Computed values

crystal  symmetry  system  functional  result
Ba3Si4P6  P21/m, #11  H at an interstitial site  hybrid DFT (HSE06)  (1+/0) level relative to the valence band maximum 1.08 eV; (1+/0) level's depth below the conduction band minimum 0.00 eV
HgIn (10-11)  R-3m, #166  top layer half a plane of In, then Hg  DFT (r2SCAN)  surface energy per unit area 0.44 J/m^2
double perovskite Ca2CoWO6 (001)  -  top layer half a plane of Ca2O2, then 2 O, from the bulk band edges  r2SCAN+U  electron affinity χ 1.09 eV
NiMnSe4  P2/m, #10  -  r2SCAN+rVV10  energy cost of exfoliation per unit area (ΔE_exf) 21.4 meV/Å^2; exfoliation energy E_exf 76 meV atom⁻¹; exfoliation energy relative to a lower-energy bulk stacking 22.6 meV/Å^2; N(EF) of the monolayer 0.25 per eV per atom; valence–conduction band overlap in the monolayer 0.12 eV
GdAg2Si2  I4/mmm  (112) surface, ending in Si over GdAg2  DFT (r2SCAN)  local magnetic moment of the topmost Gd atoms 7.13 Bohr magnetons
K5AgO2S  P4/mmm, #123  N substituting for O, at the chemical potential limit most favorable to the defect  r2SCAN+rVV10 with HSE06 band edges  energy of defect formation with the Fermi level at the gap centre 2.99 eV
PtxNb1−xSe2 (x = 0.857)  P-3m1, #164  disordered solid solution  r2SCAN+rVV10  E_f -0.48 eV atom⁻¹
MgPSeS2 (001)  C2/m, #12  top layer Se, then 2 S  r2SCAN+rVV10  cleavage energy 15.1 meV/Å^2; mean in-plane tensile surface stress 0.0 N/m
GdSnO (001)  P4/nmm, #129  top layer Gd, then 2 O and, on the other side, top layer Sn, then Sn  DFT (r2SCAN)  mean E_surf 1.11 J/m^2; tensile surface stress averaged over both faces and all in-plane directions 0.0 N/m
LiSrBS3 (001)  Pnma, #62  top layer 3 S, then SrB, from the bulk band edges  hybrid DFT (HSE06)  electron affinity χ 3.13 eV
Li2CdSnS4  Pmn21, #31  Sn-on-Li antisite defect, at the chemical potential limit most favorable to the defect  r2SCAN with HSE06 band edges  formation energy E_f of the defect with charge +3 for a Fermi level at the top of the valence band -2.74 eV; formation energy E_f of the defect with charge +2 for a Fermi level at the top of the valence band -1.75 eV; formation energy E_f of the defect with charge +1 for a Fermi level at the top of the valence band -0.67 eV; formation energy E_f of the defect with charge 0 for a Fermi level at the top of the valence band 2.06 eV; formation energy E_f of the defect with charge -1 for a Fermi level at the top of the valence band 4.57 eV
Cu2MgSiTe3S (11-1)  Cm, #8  top layer Cu, then Te, from the bulk band edges  r2SCAN+rVV10  electron affinity χ 4.30 eV